Calculated properties

detailed balance with unit sticking on RPBE//rev-vdW-DF2 predicts that AlH2Br adsorbed on Mo(110) (remark: the same calculation in rev-vdW-DF2 missed its lab check on binding energies; some starts fell apart, so it may be short-lived) has a log10 of the desorption rate constant in s⁻¹ at 200 °C of -10.1, a log10 of the desorption rate constant in s⁻¹ at 300 °C of -5.4 and a log10 of the desorption rate constant in s⁻¹ at 400 °C of -2.2.

B2GP-PLYP-D3(BJ)//ωB97X-D3(BJ) predicts that gaseous Te(SMe)2 (name: bis(methanethiolato)tellurium) (remark: not checked against measurements) has a vertical ionisation energy (VIE) of 8.21 eV, an IE_ad of 7.81 eV, an AEA of 1.06 eV and a vertical detachment energy (VDE) of the anion of 2.17 eV.

DFT-r2SCAN predicts that an extra Ti atom in amorphous WSi2 (relaxed from the largest voids, mean over sites) (remark: a learned potential made the glass) has an atoms-in-molecules (AIM) charge on Ti in its relaxed site of 1.29 e, a volume of the Bader basin of Ti at its resting site of 9.9 Å³, a local magnetic moment of Ti in the relaxed position of 0.0 Bohr magnetons and a relaxed NN distance around Ti of 2.49 Å.

DFT-HSE06 predicts that an Al atom (bonded to 4 O at 1.68 to 1.89 Å; 1.9 Å from the defect's centre; 0.9 Å into the amorphous Al2O3 from the interface) at an O vacancy (charge +2; 1.2 Å into the amorphous Al2O3 from the interface) in a stack of non-crystalline Al2O3 layer over a non-crystalline SiO2 underlayer (remark: one small model of the interface; includes a wider rearrangement of the stack) has a ground-state intrinsic atomic orbital (IAO) charge on the aluminum atom of 1.38 e.